According to r2SCAN, B20 RhSn (calculated at 300 K) has a frequency below which phonons contribute 50% of κL of 61 cm⁻¹ and a frequency below which phonons contribute 90% of κL of 146 cm⁻¹.
At the r2SCAN level, 2H-CuScO2 (calculated at 600 K) shows a frequency below which phonons contribute 50% of κL of 71 cm⁻¹ and a frequency below which phonons contribute 90% of κL of 266 cm⁻¹.
According to r²SCAN+rVV10, Hg1 Te2 Zn1 [R3m, rhombohedral] (calculated at 300 K) has a frequency below which phonons contribute 50% of κL of 39 cm⁻¹ and a frequency below which phonons contribute 90% of κL of 81 cm⁻¹.
According to r²SCAN+rVV10, In1 P1 S2 Se2 [P1, triclinic] (calculated at 300 K) has a frequency below which phonons contribute 50% of κL of 34 cm⁻¹ and a frequency below which phonons contribute 90% of κL of 54 cm⁻¹.
At the r²SCAN+rVV10 level, SrBi2Se4 [R-3m] (at 300 K) shows a frequency below which phonons contribute 50% of κL of 34 cm⁻¹ and a frequency below which phonons contribute 90% of κL of 106 cm⁻¹.
At the r²SCAN+U level, Ag1 Mn1 O2 [C2/m, monoclinic] (calculated at 300 K) shows a frequency below which phonons contribute 50% of κL of 86 cm⁻¹ and a frequency below which phonons contribute 90% of κL of 240 cm⁻¹.
According to r²SCAN+U, NiUO4 [Imma] (at 300 K) has a frequency below which phonons contribute 50% of κL of 67 cm⁻¹ and a frequency below which phonons contribute 90% of κL of 251 cm⁻¹.
According to r2SCAN, gamma-CaSO4 [P6_422, hexagonal] (calculated at 600 K) has a frequency below which phonons contribute 50% of κL of 59 cm⁻¹ and a frequency below which phonons contribute 90% of κL of 193 cm⁻¹.
According to r²SCAN+rVV10, As3 Cd2 Sb1 Sn2 [C2, monoclinic] (calculated at 300 K) has a frequency below which phonons contribute 50% of κL of 27 cm⁻¹ and a frequency below which phonons contribute 90% of κL of 76 cm⁻¹.
At the r²SCAN+rVV10 level, Cu1 O4 S1 [P2_1/m, monoclinic] (calculated at 300 K) shows a frequency below which phonons contribute 50% of κL of 51 cm⁻¹ and a frequency below which phonons contribute 90% of κL of 184 cm⁻¹.
According to r2SCAN, F6 Pd1 Zn1 [R-3, rhombohedral] (calculated at 300 K) has a frequency below which phonons contribute 50% of κL of 62 cm⁻¹ and a frequency below which phonons contribute 90% of κL of 121 cm⁻¹.
According to r²SCAN+rVV10, Ba2PCl [R-3m] (at 300 K) has a frequency below which phonons contribute 50% of κL of 53 cm⁻¹ and a frequency below which phonons contribute 90% of κL of 94 cm⁻¹.